antiperovskite La3InO (#221), neutral oxygen vacancy defect (Vac_O), 40 atoms per supercell, pure elements as reference
functional: r2SCAN
energy of formation: 7.32 eV